DFT results

With HSE06, we obtain for C replacing N (site 1 of 4) in HfZr6N7 (I4/mmm) (7.14% C) a DOS within ~0.4 eV of EF of 0.264 states/eV per atom.